Simulation summary

r2SCAN+rVV10 run on mercurous chloride (No. 14) finished: volumetric mass density = 7.47 g/cc, atomisation energy per atom = 1.74 eV per atom; vs measured: Hg2Cl2 (I4/mmm): cohesive energy 631.21 kJ/mol, or 1.6355 eV per atom (enthalpy of atomisation at 298 K); Hg2Cl2 (calomel, tetragonal, I4/mmm): density 7.15 g/cm³
r²SCAN run on NpCaSr₂N₄ (No. 42) finished: volumetric mass density = 6.44 g/cc, atomisation energy per atom = 4.88 eV per atom
r²SCAN run on V₄C₂N (No. 194) finished: volumetric mass density = 5.98 g/cc, atomisation energy per atom = 6.27 eV per atom, DOS(E_F) = 0.507 per eV per atom
r2SCAN+rVV10 run on PtCu₃Te₂I₃ (No. 164) finished: volumetric mass density = 6.99 g/cc, energy above the convex hull of competing phases = 13 meV per atom, atomisation energy per atom = 3.36 eV per atom
r²SCAN run on Cs₂NaCmCl₆ (No. 225) finished: volumetric mass density = 3.87 g/cc, energy above the convex hull of competing phases = -17 meV per atom, atomisation energy per atom = 3.82 eV per atom
r²SCAN run on Pt₂TiMgAs₂ (No. 160) finished: volumetric mass density = 9.34 g/cc, energy above the convex hull of competing phases = 27 meV per atom, atomisation energy per atom = 4.75 eV per atom, DOS(E_F) = 0.12 per eV per atom
PBE run on Cs3TlIn2 (C2/m) finished: volumetric mass density = 4.53 g/cc, energy above the convex hull of competing phases = 18 meV per atom, atomisation energy per atom = 1.59 eV per atom
r2SCAN+rVV10 run on FeF₂·2H₂O (No. 12) finished: volumetric mass density = 2.84 g/cc, energy above the convex hull of competing phases = 6 meV per atom, atomisation energy per atom = 3.92 eV per atom